Computed values

At the r2SCAN+rVV10 level, an O atom (bonded to C and Si, and to Hf of the surface) of intact adsorbed (3-aminopropyl)triethoxysilane on hydroxylated monoclinic HfO2(-111) surface (2.3 terminal OH/nm², 2.3 bridging OH/nm²) (coverage 0.76 per nm²) (remark: partly dissociated, with a bond stretched by over 18%; a bond of the surface opens) shows a bonded O–C distance of 1.43 angstrom, a bonded O–Si distance of 1.94 angstrom, an O–Hf bond length to the surface of 2.07 angstrom and a z coordinate relative to the highest non-hydrogen atom of the slab without adsorbate of 0.5 angstrom.
At the r2SCAN+rVV10 level, an O atom (in C2H7HfO2S; bonded to C and Hf; one of 2 alike) of the adsorbed product of the step O-Hf(OMe)3* + H2S → O-Hf(OMe)2(SH)* + MeOH (earlier: Hf(OMe)4 monomer binds at O-H and loses OMe as MeOH) on (101) surface of α-cristobalite SiO2 with a single-silanol density of 4.9 nm⁻² (coverage 0.61 per nm²) (remark: the product may have lower forms) shows a bonded O–C distance of 1.40 angstrom, a bonded O–Hf distance of 1.88 angstrom and a z coordinate relative to the highest non-hydrogen atom of the slab without adsorbate of 2.5 angstrom.
At the r2SCAN+rVV10 level, an O atom (in C3H9GeO3; bonded to C and Ge, and to Cu of the surface; one of 2 alike) of reacted Ge(OMe)4 (split into C3H9GeO3 (on Cu) and CH3O (on Cu)) on clean Cu(111) surface (coverage 1.14 per nm²) (remark: other products may be lower) shows a bonded O–C distance of 1.42 angstrom, a bonded O–Ge distance of 1.85 angstrom, an O–Cu bond length to the surface of 2.14 angstrom and a z coordinate relative to the highest non-hydrogen atom of the slab without adsorbate of 2.2 angstrom.
At the r2SCAN+rVV10 level, an O atom (in CO; bonded to C) of reacted RuCpEt(CO)2 (split into C8H10ORu (on Ru) and CO (on Ru)) on clean Ru(0001) surface (coverage 0.99 per nm²) (remark: other products may be lower) shows a bonded O–C distance of 1.20 angstrom and a z coordinate relative to the highest non-hydrogen atom of the slab without adsorbate of 2.6 angstrom.
According to r2SCAN+rVV10, an O atom (bonded to C, and to Si of the surface; accepting an H bond from O) of intact adsorbed acetylacetone (enol) on clean Si-Co-Si trilayer-terminated CoSi2(111) (coverage 0.91 per nm²) has a bonded O–C distance of 1.48 angstrom, an O–Si bond length to the surface of 1.70 angstrom, a H···A distance as acceptor A in O–H···A of 1.58 angstrom and a z coordinate relative to the highest non-hydrogen atom of the slab without adsorbate of 1.6 angstrom.
At the r2SCAN+rVV10 level, an O atom (in C9H10O2Ru; bonded to C, and to Si of the surface) of reacted RuCpEt(CO)2 (inserted into a surface Si-N bond) on non-crystalline Si3N4 functionalized with NH2 at 4.3 groups/nm² and NH at 4.3 groups/nm² (coverage 0.86 per nm²) (remark: one small patch, and a learned potential made the glass; the surface is metastable, as it has a lower form; other products may be lower) shows a bonded O–C distance of 1.33 angstrom, an O–Si bond length to the surface of 1.69 angstrom and a z coordinate relative to the highest non-hydrogen atom of the slab without adsorbate of -0.7 angstrom.
According to r2SCAN+rVV10, an O atom (bonded to C, and to Si of the surface; accepting an H bond from O) of intact adsorbed acetylacetone (enol) on clean (010)-oriented NiSi surface (Pnma convention, b shorter than a and c) (coverage 0.89 per nm²) (remark: the thin slab distorts; the surface is metastable, as it has a lower form) has a bonded O–C distance of 1.39 angstrom, an O–Si bond length to the surface of 1.80 angstrom, a H···A distance as acceptor A in O–H···A of 1.48 angstrom and a z coordinate relative to the highest non-hydrogen atom of the slab without adsorbate of 1.6 angstrom.
According to r2SCAN+rVV10, an O atom (in C4H10AlO; bonded to C and Al, and to Si of the surface) of reacted AlMe2(OiPr) (split into C4H10AlO (on Si) and CH3 (on Si)) on bare Si(100) p(2×2) surface with tilted dimers (coverage 0.85 per nm²) (remark: other products may be lower) has a bonded O–C distance of 1.48 angstrom, a bonded O–Al distance of 1.84 angstrom, an O–Si bond length to the surface of 1.81 angstrom and a z coordinate relative to the highest non-hydrogen atom of the slab without adsorbate of 1.1 angstrom.
According to r2SCAN+rVV10, an O atom (bonded to C, and to 2 Mo of the surface) of intact adsorbed RuCpEt(CO)2 on Mo(110), with half a layer of O in threefold hollows (2×1) (coverage 0.89 per nm²) has a bonded O–C distance of 1.29 angstrom, a shortest adsorbate–surface O–Mo distance of 2.18 angstrom, a longest O–Mo bond length to the surface of 2.33 angstrom and a z coordinate relative to the highest non-hydrogen atom of the slab without adsorbate of 0.7 angstrom.
According to r2SCAN+rVV10, an O atom (in C8H10O2Ru; bonded to C; one of 2 alike) of the adsorbed product of the step Ru(dmbd)(CO)3 → Ru(dmbd)(CO)2* + CO (dmbd = 2,3-dimethylbutadiene) on hydroxylated α-Al2O3(0001) surface with 15.3 bridging OH groups per nm² (coverage 0.73 per nm²) (remark: the product may have lower forms) has a bonded O–C distance of 1.16 angstrom and a z coordinate relative to the highest non-hydrogen atom of the slab without adsorbate of 3.1 angstrom.
According to r2SCAN+rVV10, an O atom (in CO; bonded to C; one of 2 alike) of reacted Mo(CO)6 (split into C4MoO4 (on Ir) and 2 × CO (on Ir)) on clean Ir(111) surface (coverage 0.98 per nm²) (remark: other products may be lower) has a bonded O–C distance of 1.15 angstrom and a z coordinate relative to the highest non-hydrogen atom of the slab without adsorbate of 3.2 angstrom.
According to HSE06 at r2SCAN's lattice, oxygen in an interstitial position in 4H-SiC (4H polytype, charge 0, Cs symmetry) has an O-C bond distance at the defect site of 1.401 angstrom.